Computed values

- P$_{2}$S$_{3}$ (Pmn2$_{1}$, no. 31), atomically thin sheet, 2 monolayers: HSE06+D3 electron affinity 3.25 eV
- Sr$_{2}$BeP$_{2}$ (Cmc2$_{1}$, no. 36), (1 0 0) slab, thickness t = 7.9 Å: HSEsol+SOC electron affinity 2.75 eV
- CdZn$_{2}$O$_{3}$ (I-4m2, no. 119), (1 0 0) slab, thickness t = 9.9 Å: PBEsol electron affinity 5.16 eV
- TaMoReSe6, sheet: r2SCAN-L electron affinity 4.16 eV
- YScTe$_{3}$ (P2$_{1}$/m, no. 11), (0 1 0) slab, thickness t = 6.3 Å: r2SCAN electron affinity 4.30 eV
- Zn6S5Se (P31m), (10-10) surface, 11.4 Å film: LDA electron affinity 3.89 eV
- K2AuCoO4 (Amm2), (010) surface, 8.8 Å film: HSE06 electron affinity 1.59 eV
- ordered ZnS$_{0.6}$Se$_{0.4}$ (Imm2, no. 44), (1 0 0) slab, thickness t = 7.7 Å: r2SCAN electron affinity 3.41 eV
- TaOsSb (F-43m, no. 216), (1 1 0) slab, thickness t = 8.7 Å: HSEsol electron affinity 4.18 eV
- Sr$_{2}$AgBi (Fm-3m, no. 225), (1 1 0) slab, thickness t = 5.6 Å: r2SCAN+D4 electron affinity 2.79 eV
- NaGeP (P6$_{3}$mc, no. 186), (11-20) slab, thickness t = 3.6 Å: PBEsol electron affinity 2.80 eV
- α-OsP4 (P21/c), (010) surface, 18.7 Å film: HISS electron affinity 4.79 eV